First-principles data

DFT (r2SCAN) run on tetragonal CrNiAl2 (space group P4/mmm) (remark: without LO-TO splitting) finished: highest optical phonon frequency at Γ = 339 cm⁻¹
PET-OMat-S (machine-learned potential) run on trigonal Pb3Hg2Zn3S8 (space group P3m1) (remark: without LO-TO splitting) finished: highest optical phonon frequency at Γ = 298 cm⁻¹